Simulation summary

RuPtCuAl intermetallic (F4̄3m) by HISS -> second-order elastic constant C44 137.6 GPa, Poisson's ratio (Hill) 0.287, longitudinal acoustic velocity (polycrystalline average) 5.536 km/s, aggregate shear-wave velocity VS 3.023 km/s, θD from elastic constants 425.2 K
calcium indium chromium fluoride (CaInCrF₆) (P312) by SevenNet-l3i5 (machine-learned potential) -> second-order elastic constant C44 10.28 GPa, Poisson's ratio (Hill) 0.347, longitudinal acoustic velocity (polycrystalline average) 3.690 km/s, aggregate shear-wave velocity VS 1.785 km/s, θD from elastic constants 226.9 K